Calculated properties

Formula  System  Method  Remark  Result
InGaZnO4 (amorphous, quench rate = 270 K/ps)  In atom (bonded to 6 O; 3.85 Å from the defect) at an O vacancy with one H 4.6 Å away (charge +1; as H on metal; the missing O was bonded to 1 In and 3 Zn; the metals nearest to the vacant site are Zn at 1.9 Å, Zn at 2.3 Å, In at 2.6 Å, Zn at 2.9 Å and Ga at 3.2 Å)  r2SCAN  such values missed their lab check, which had only other elements; a learned potential made the glass; includes a lasting rearrangement of the glass  ¹¹⁵In NMR quadrupolar coupling parameter C_Q 253 MHz; EFG asymmetry parameter η 0.46
amorphous In-Ga-Zn oxide (In:Ga:Zn = 3:2:1)  In atom (bonded to 4 O at 2.00 to 2.17 Å), defect-free, quenched sample 8  r2SCAN with semicore states  such values missed their lab check, which had only other elements; a learned potential made the glass  ¹¹⁵In NMR quadrupolar coupling parameter C_Q -468 MHz
amorphous In-Zn-O with In:Zn = 1:2  In atom (bonded to 5 O; 3.69 Å from the defect) at interstitial H (charge -1; as a hydroxyl; nearest metals In at 2.5 Å, In at 2.6 Å, In at 2.8 Å, In at 2.9 Å and In at 3.3 Å)  r2SCAN  such values missed their lab check, which had only other elements; a learned potential made the glass; metals trap two of the electrons, and in HSE06 such forms are almost never as stable as charge +1; includes a lasting rearrangement of the glass  ¹¹⁵In NMR quadrupolar coupling parameter C_Q -165 MHz; EFG asymmetry parameter η 0.64
amorphous In-Ga-Zn oxide (In:Ga:Zn = 2:1:3)  In atom (bonded to 5 O; to 4 O without the defect; 3.38 Å from the defect) at an O vacancy holding two H (charge 0; as two H on metals; the missing O was bonded to 3 In and 1 Zn; nearest metals In at 2.0 Å, In at 2.1 Å, Zn at 2.5 Å, In at 2.6 Å and Zn at 3.2 Å)  LAK on r2SCAN geometries  such values missed their lab check, which had only other elements; a learned potential made the glass  ¹¹⁵In NMR quadrupolar coupling parameter C_Q -198 MHz
amorphous In-Ga-Zn-O (In:Ga:Zn = 2:1:2)  In atom (with a share of the trapped electrons; neighbours O at 2.15, 2.19, 2.20 and 2.57 Å; nearest metal In at 2.93 Å; 1.46 Å from the defect) at an O vacancy (charge 0; the missing O was bonded to 2 In and 1 Ga; nearest metals In at 1.5 Å, In at 2.0 Å, Ga at 2.1 Å, Ga at 3.2 Å and Zn at 3.4 Å)  r2SCAN  such values missed their lab check, which had only other elements; a learned potential made the glass; the sign means little, as η is near 1  ¹¹⁵In NMR quadrupolar coupling parameter C_Q -236 MHz; EFG asymmetry parameter η 0.95
amorphous In-Ga-O with In:Ga = 1:1  In atom (bonded to 5 O; 3.43 Å from the defect) at an O vacancy (charge +2; the missing O was bonded to 1 In and 2 Ga; nearest metals Ga at 1.9 Å, Ga at 2.1 Å, In at 2.4 Å, In at 3.4 Å and In at 3.6 Å)  HSE06 on r2SCAN geometries  such values missed their lab check, which had only other elements; a learned potential made the glass  ¹¹⁵In NMR quadrupolar coupling parameter C_Q -188 MHz
amorphous In-Ga-Zn-O (In:Ga:Zn = 3:1:1)  In atom (with a share of the trapped electrons; neighbours O at 2.11, 2.16, 2.20 and 2.21 Å; nearest metal In at 2.71 Å; 2.74 Å from the defect) at interstitial H (charge -1; as a hydroxyl; nearest metals Zn at 2.4 Å, Zn at 2.7 Å, In at 2.7 Å, In at 2.9 Å and In at 2.9 Å)  LAK on r2SCAN geometries  such values missed their lab check, which had only other elements; a learned potential made the glass; metals trap two of the electrons, and in HSE06 such forms are almost never as stable as charge +1; includes a lasting rearrangement of the glass  ¹¹⁵In NMR quadrupolar coupling parameter C_Q 375 MHz; EFG asymmetry parameter η 0.68
amorphous In-Ga-Zn-O (In:Ga:Zn = 4:1:1)  In atom (bonded to 4 O and 1 H; to 5 O without the defect; 1.83 Å from the defect) at an O vacancy with one H 2.9 Å away (charge -1; as H on metal; the missing O was bonded to 3 In and 1 Zn; the metals nearest to the vacant site are In at 1.9 Å, In at 2.1 Å, Zn at 2.2 Å, In at 2.2 Å and In at 3.6 Å)  r2SCAN  such values missed their lab check, which had only other elements; a learned potential made the glass; it may ionize in a larger cell; metals trap two of the electrons, and in HSE06 such forms are almost never as stable as charge +1  ¹¹⁵In NMR quadrupolar coupling parameter C_Q -316 MHz; EFG asymmetry parameter η 0.48
amorphous In-Ga-Zn oxide (In:Ga:Zn = 1:3:2)  In atom (bonded to 4 O; 3.80 Å from the defect) at interstitial H (charge -1; as a hydroxyl; nearest metals Ga at 2.3 Å, Zn at 2.5 Å, Zn at 3.0 Å, In at 3.2 Å and Zn at 3.4 Å)  HSE06 on r2SCAN geometries  such values missed their lab check, which had only other elements; a learned potential made the glass; metals trap two of the electrons, and in HSE06 such forms are almost never as stable as charge +1  ¹¹⁵In NMR quadrupolar coupling parameter C_Q -113 MHz
amorphous In-Ga oxide (In:Ga = 2:1)  In atom (bonded to 6 O at 2.15 to 2.34 Å), defect-free, quenched sample 5  r2SCAN with semicore states  such values missed their lab check, which had only other elements; a learned potential made the glass; the sign means little, as η is near 1  ¹¹⁵In NMR quadrupolar coupling parameter C_Q 167 MHz
amorphous In-Ga-Zn-O (In:Ga:Zn = 1:4:1)  In atom (with a share of the trapped electrons; neighbours O at 2.15, 2.16, 2.23 and 2.32 Å; nearest metal Ga at 2.97 Å; 1.83 Å from the defect) at an O vacancy (charge 0; the missing O was bonded to 1 In and 2 Ga; nearest metals Ga at 1.8 Å, In at 1.8 Å, Ga at 2.6 Å, Ga at 3.3 Å and Ga at 3.3 Å)  HSE06 on r2SCAN geometries  such values missed their lab check, which had only other elements; a learned potential made the glass  ¹¹⁵In NMR quadrupolar coupling parameter C_Q -103 MHz; EFG asymmetry parameter η 0.45
amorphous In-Zn-O with In:Zn = 5:1  In atom (bonded to 5 O and 1 H; to 6 O without the defect; 1.90 Å from the defect) at an O vacancy holding one H (charge +1; as H on metal; the missing O was bonded to 2 In and 1 Zn; nearest metals Zn at 1.9 Å, In at 2.2 Å, In at 2.6 Å, Zn at 2.7 Å and In at 3.3 Å)  r2SCAN  such values missed their lab check, which had only other elements; a learned potential made the glass; includes a lasting rearrangement of the glass  ¹¹⁵In NMR quadrupolar coupling parameter C_Q -187 MHz; EFG asymmetry parameter η 0.68
In2O3 in the amorphous state  In atom (neighbours O at 2.12, 2.18, 2.29, 2.31 and 2.63 Å; H at 1.72 Å; nearest metal In at 3.38 Å; 1.72 Å from the defect) at interstitial H (charge -1; as H on metal; nearest metals In at 1.7 Å, In at 3.1 Å, In at 3.1 Å, In at 3.2 Å and In at 3.5 Å)  LAK on r2SCAN geometries  such values missed their lab check, which had only other elements; a learned potential made the glass; usually not the lowest form at this charge; includes a lasting rearrangement of the glass  ¹¹⁵In NMR quadrupolar coupling parameter C_Q -473 MHz; EFG asymmetry parameter η 0.48
amorphous In-Ga-O with In:Ga = 3:1  In atom (bonded to 5 O; 3.54 Å from the defect) at interstitial H (charge -1; as a hydroxyl; nearest metals Ga at 2.4 Å, In at 2.4 Å, In at 2.5 Å, In at 2.7 Å and In at 3.5 Å)  r2SCAN  such values missed their lab check, which had only other elements; a learned potential made the glass; metals trap two of the electrons, and in HSE06 such forms are almost never as stable as charge +1; includes a lasting rearrangement of the glass  ¹¹⁵In NMR quadrupolar coupling parameter C_Q -197 MHz; EFG asymmetry parameter η 0.86
amorphous In-Ga-Zn oxide (In:Ga:Zn = 2:3:1)  In atom (bonded to 6 O; 3.60 Å from the defect) at an O vacancy (charge +2; the missing O was bonded to 2 In, 1 Ga and 1 Zn; nearest metals In at 2.1 Å, Ga at 2.2 Å, In at 2.3 Å, Zn at 2.6 Å and In at 3.2 Å)  HSE06 on r2SCAN geometries  such values missed their lab check, which had only other elements; a learned potential made the glass  ¹¹⁵In NMR quadrupolar coupling parameter C_Q -129 MHz
amorphous In-Ga-Zn oxide (In:Ga:Zn = 1:2:1)  In atom (neighbours O at 2.06, 2.09, 2.20 and 2.28 Å; H at 1.78 Å; nearest metal Ga at 3.04 Å; 1.78 Å from the defect) at an O vacancy with one H 3.9 Å away (charge -1; as H on metal; the missing O was bonded to 1 In and 2 Ga; the metals nearest to the vacant site are In at 1.4 Å, Ga at 1.7 Å, Zn at 2.2 Å, Ga at 2.8 Å and Zn at 3.6 Å)  LAK on r2SCAN geometries  such values missed their lab check, which had only other elements; a learned potential made the glass; metals trap two of the electrons, and in HSE06 such forms are almost never as stable as charge +1  ¹¹⁵In NMR quadrupolar coupling parameter C_Q -341 MHz; EFG asymmetry parameter η 0.86
amorphous In-Ga-Zn-O (In:Ga:Zn = 3:1:2)  In atom (bonded to 6 O; 3.84 Å from the defect) at an O vacancy (charge 0; the missing O was bonded to 1 In and 2 Zn; nearest metals Zn at 1.7 Å, Zn at 1.8 Å, In at 1.8 Å, In at 3.2 Å and Ga at 3.5 Å)  r2SCAN  such values missed their lab check, which had only other elements; a learned potential made the glass  ¹¹⁵In NMR quadrupolar coupling parameter C_Q -216 MHz; EFG asymmetry parameter η 0.57
amorphous In-Zn-O with In:Zn = 1:3  In atom (bonded to 5 O; 3.69 Å from the defect) (the higher in coupling of 2 such) at an O vacancy with one H 3.9 Å away (charge -1; as H on metal; the missing O was bonded to 1 In and 3 Zn; the metals nearest to the vacant site are Zn at 1.5 Å, Zn at 1.7 Å, Zn at 1.8 Å, Zn at 2.6 Å and Zn at 2.9 Å)  HSE06 on r2SCAN geometries  such values missed their lab check, which had only other elements; a learned potential made the glass; metals trap two of the electrons, and in HSE06 such forms are almost never as stable as charge +1  ¹¹⁵In NMR quadrupolar coupling parameter C_Q 290 MHz
amorphous In-Ga-Zn-O (In:Ga:Zn = 5:1:6)  In atom (bonded to 6 O; 3.92 Å from the defect) at an O vacancy holding two H (charge +2; as one H on metal and a hydroxyl; the missing O was bonded to 4 Zn; nearest metals Zn at 1.9 Å, Zn at 1.9 Å, Zn at 2.0 Å, Zn at 2.0 Å and Ga at 3.6 Å)  HSE06 on r2SCAN geometries  such values missed their lab check, which had only other elements; a learned potential made the glass  ¹¹⁵In NMR quadrupolar coupling parameter C_Q 238 MHz
amorphous In-Zn-O with In:Zn = 2:1  In atom (with a share of the trapped electrons; neighbours O at 2.02, 2.06, 2.13 and 2.14 Å; nearest metal In at 3.05 Å; 3.73 Å from the defect) at an O vacancy (charge 0; the missing O was bonded to 3 In and 1 Zn; nearest metals In at 1.6 Å, Zn at 1.8 Å, In at 2.0 Å, In at 2.9 Å and In at 3.7 Å)  HSE06 on r2SCAN geometries  such values missed their lab check, which had only other elements; a learned potential made the glass; includes a lasting rearrangement of the glass  ¹¹⁵In NMR quadrupolar coupling parameter C_Q -305 MHz; EFG asymmetry parameter η 0.79
amorphous In-Ga-O with In:Ga = 1:2  In atom (bonded to 5 O and 1 H; to 6 O without the defect; 2.11 Å from the defect) at interstitial H (charge -1; as H on metal; nearest metals Ga at 1.7 Å, In at 2.1 Å, Ga at 2.5 Å, Ga at 3.1 Å and Ga at 3.4 Å)  HSE06 on r2SCAN geometries  such values missed their lab check, which had only other elements; a learned potential made the glass; usually not the lowest form at this charge  ¹¹⁵In NMR quadrupolar coupling parameter C_Q -300 MHz
amorphous In-Ga-Zn-O (In:Ga:Zn = 5:1:3)  In atom (bonded to 6 O at 2.18 to 2.39 Å), undefected host, quenched structure no. 5  r2SCAN with semicore states  such values missed their lab check, which had only other elements; a learned potential made the glass  ¹¹⁵In NMR quadrupolar coupling parameter C_Q 222 MHz
amorphous In-Ga-Zn-O (In:Ga:Zn = 10:1:1)  In atom (bonded to 6 O at 2.14 to 2.31 Å) (the lower in coupling of 2 such), undefected host, quenched structure no. 7  LAK on r2SCAN geometries  such values missed their lab check, which had only other elements; a learned potential made the glass  ¹¹⁵In NMR quadrupolar coupling parameter C_Q 167 MHz
amorphous In-Ga oxide (In:Ga = 1:5)  In atom (bonded to 6 O; to 5 O without the defect; 3.61 Å from the defect) at an O vacancy holding one H (charge -1; as H on metal; the missing O was bonded to 3 Ga; nearest metals Ga at 1.6 Å, Ga at 1.8 Å, Ga at 2.5 Å, Ga at 3.4 Å and Ga at 3.6 Å)  HSE06 on r2SCAN geometries  such values missed their lab check, which had only other elements; a learned potential made the glass; metals trap two of the electrons, and in HSE06 such forms are almost never as stable as charge +1  ¹¹⁵In NMR quadrupolar coupling parameter C_Q 201 MHz